Simulation summary

At the r²SCAN on r²SCAN+rVV10 geometries level, intact adsorbed tricarbonyl(1,3-cyclohexadiene)ruthenium on Mo(110) surface with a 1/2 ML (2×1) oxygen overlayer in threefold sites (θ = 0.89 nm⁻²) (remark: at best metastable, as a reacted form is lower) shows a surface work function in the presence of the adsorbate of 4.10 eV.
According to r²SCAN on r²SCAN+rVV10 geometries, the adsorbed product of the step MoCl3* → MoCl2* + Cl* (earlier: MoCl5 dissociates at its bond to Cl, then the fragment gives Cl to the face) on bare Ru(0001) (coverage 0.99 per nm²) (remark: the product may have lower forms) has a surface work function in the presence of the adsorbate of 4.78 eV.